BaAg₂In₅ [No. 71] by DFT-r2SCAN => 5d-projected local density of states at the Fermi level per eV per barium atom 0.38, 4d-projected local density of states at the Fermi level per eV per silver atom 0.054, 5s-projected local density of states at the Fermi level per eV per indium atom 0.088, 5p-projected local density of states at the Fermi level per eV per indium atom 0.30
ScPd5Al [P4/mmm] by DFT-r2SCAN => 3d-projected local density of states at the Fermi level per eV per scandium atom 0.54, 4d-projected local density of states at the Fermi level per eV per palladium atom 0.13, 3p-projected local density of states at the Fermi level per eV per aluminum atom 0.40
La₂GeSb [No. 63] by r²SCAN+rVV10 => 5d-projected local density of states at the Fermi level per eV per lanthanum atom 0.67, 4f-projected local density of states at the Fermi level per eV per lanthanum atom 0.059, 4s-projected local density of states at the Fermi level per eV per germanium atom 0.023, 4p-projected local density of states at the Fermi level per eV per germanium atom 0.34, 5s-projected local density of states at the Fermi level per eV per antimony atom 0.002, 5p-projected local density of states at the Fermi level per eV per antimony atom 0.077
Ni₂Cu₃Ga [No. 63] by DFT-r2SCAN => 3d-projected local density of states at the Fermi level per eV per nickel atom 0.57, 3d-projected local density of states at the Fermi level per eV per copper atom 0.14, 4s-projected local density of states at the Fermi level per eV per gallium atom 0.044, 4p-projected local density of states at the Fermi level per eV per gallium atom 0.34
Y2Cu7 [R-3m] by DFT-r2SCAN => 4d-projected local density of states at the Fermi level per eV per yttrium atom 1.22, 3d-projected local density of states at the Fermi level per eV per copper atom 0.15
ZrNbTe₄ [No. 10] by r²SCAN+rVV10 => 4d-projected local density of states at the Fermi level per eV per zirconium atom 0.66, 4d-projected local density of states at the Fermi level per eV per niobium atom 1.49, 5s-projected local density of states at the Fermi level per eV per tellurium atom 0.010, 5p-projected local density of states at the Fermi level per eV per tellurium atom 0.23
Y₄Rh₂Pd [No. 122] by DFT-r2SCAN => 4d-projected local density of states at the Fermi level per eV per yttrium atom 0.33, 4d-projected local density of states at the Fermi level per eV per rhodium atom 0.12, 4d-projected local density of states at the Fermi level per eV per palladium atom 0.063
Ba₃RhCu [No. 11] by DFT-r2SCAN => 5d-projected local density of states at the Fermi level per eV per barium atom 0.40, 4d-projected local density of states at the Fermi level per eV per rhodium atom 0.23, 3d-projected local density of states at the Fermi level per eV per copper atom 0.041